Within DFT (PBEsol), a Fe_Al center in orthorhombic AgAlO2 (1-in-8 replacement) is found to have a theoretical widest gap near the Fermi level of 0.493 eV and a theoretical gap between filled and empty levels of 0.493 eV. Experimentally, undoped AgAlO2 (orthorhombic β, Pna21) has a band gap of 2.95 eV. Within DFT (r2SCAN), a neutral Si-on-C antisite (next to 4 Si) in TiSi4C5 [I-4] (40-atom cell) is found to have a theoretical widest gap near the Fermi level of 1.376 eV and a theoretical gap between filled and empty levels of 1.376 eV. Within DFT (r2SCAN), an Ag_Au center in AuCu2 [P63/mmc] (8.33% Ag doping) is found to have a lattice constant a of 4.883 Å, a lattice constant c of 7.808 Å, a mean distance from the doped site to its 16 nearest neighbours of 2.869 Å and a change in volume per atom of 0.026 %. LaCdGa2Al4 [P4/mmm] was studied in DFT (r2SCAN), where its formation energy equals -0.24 eV per atom. Within PET-OMat-S (machine-learned potential), Ga2Al2BN5 [Imm2] is found to have a formation energy of -0.83 eV per atom. Within B1WC, a neutral Si_Ge center in ordered Ge0.125Si0.875 [Pmn21] (32 atoms per supercell) is found to have a theoretical widest gap near the Fermi level of 1.253 eV and a theoretical gap between filled and empty levels of 1.253 eV. Within DFT (PBEsol), the (010) LaScC surface [Pmmn] (18.3 Å thick) is found to have a work function of 2.73 eV. Sc substituting for Ca in Ca2Pd6As3 [P31m] (1 in 6) was studied in hybrid DFT (HSE06), where its density of states within about 0.4 eV of the Fermi level equals 0.251 states/eV per atom. the (001) ScGe2 surface [Cmcm] (3.8 Å thick) was studied in DFT (r2SCAN), where its mean distance to the nearest neighbour equals 2.626 Å, its distance between the film's outermost nuclei equals 2.144 Å and its shortest distance between two atoms equals 2.501 Å. BaAu2 [I41/amd] was studied in HSE12, where its density of states within about 0.2 eV of the Fermi level equals 0.304 states/eV per atom. Within DFT (PBEsol), Ti2Mn3PdCd2 [Fmmm] (remark: doubtful) is found to have a theoretical band gap of 0.00 eV. Within MACE-MPA-0 (machine-learned potential), a neutral V_Cs center in Cs2SeF2Cl4 [I4/mmm] (relative to the pure elements, supercell of 36 atoms) is found to have a formation energy of 4.29 eV. Within PET-MAD-S 1.6 (machine-learned potential), the (0001) surface of ScIr2Ga4 [R-3m] (20.7 Å film) is found to have a surface energy of 1.51 J/m². the (110) Ru3Pt5 surface [P4/mmm] (5.8 Å thick) was studied in DFT-LDA, where its density of states within about 0.2 eV of the Fermi level equals 1.332 states/eV per atom. Within r²SCAN+SOC, a Sn_Nb center in WC-type NbN [P-6m2] (1-in-18 replacement) is found to have a density of states within about 0.4 eV of the Fermi level of 0.237 states/eV per atom. Within DFT (r2SCAN), a Mg_Zn center in La2Rh3ZnP4 [P-4m2] (1-in-4 replacement) is found to have a substitution energy of -0.58 eV. Within DFT (PBEsol), ordered Sc2Al0.25In0.75Se [R-3m] (remark: doubtful: the cell and its end members may not have kept one structure) is found to have an energy of mixing from Sc2InSe and Sc2AlSe in the R-3m structure of 5.213 meV/atom. Within SevenNet-0 (machine-learned potential), YMnNiGe2 [I-4m2] is found to have a formation energy of -0.61 eV per atom. A neutral Sb interstitial in Al6As5Sb [Pmm2] (48-atom cell, from the pure elements) was studied in DFT (PBEsol), where its formation energy equals 3.57 eV. Within DFT (r2SCAN), Cl substituting for C in V2GaC [P63/mmc] (1 in 8) is found to have a density of states within about 0.4 eV of the Fermi level of 0.597 states/eV per atom. Within HISS, the (010) Mn2TiSe4 surface [Cm] (5.2 Å thick) is found to have an ionization potential of 6.24 eV. A Cd_Mg center (next to 3 Ag, 4 Au, 6 Mg and 1 Rh) in Mg4RhAu2Ag [R-3m] (1-in-16 replacement) was studied in hybrid DFT (HSE06), where its density of states within about 0.4 eV of the Fermi level equals 0.273 states/eV per atom. SrPd2Ga [P63/mmc] was studied in SevenNet-l3i5 (machine-learned potential), where its bulk modulus equals 61 GPa. Within r²SCAN+D3(BJ)-ATM+SOC, AuGaS2 [Cc] is found to have a hole mass (harmonic mean over directions) of 0.468 m_e.